BaTeSe2 in C2/c, (001) slab, 3.6 Å film by MGGAC → theoretical band-gap energy 1.91 eV
Heusler ScCu2Ga by HSE06 → theoretical band-gap energy 0.00 eV
Sr2AgO2Br in R-3m, (11-20) slab, 4.0 Å film by HSE12s → theoretical band-gap energy 3.26 eV
WCr2 in I4/mmm, (001) slab, 4.4 Å film by PBEsol+DMFT → theoretical band-gap energy 0.00 eV
Pd2AuGa2 in P4/mbm by HSE06 → theoretical band-gap energy 0.00 eV
NbCr2Se6 in C2/m by rev-vdW-DF2 → theoretical band-gap energy 0.00 eV
YCuO3 in Pbcm by GW (G0W0@r2SCAN) → theoretical band-gap energy 2.59 eV
Ta4MnNb5Ni2 in C2/m by r2SCAN → theoretical band-gap energy 0.00 eV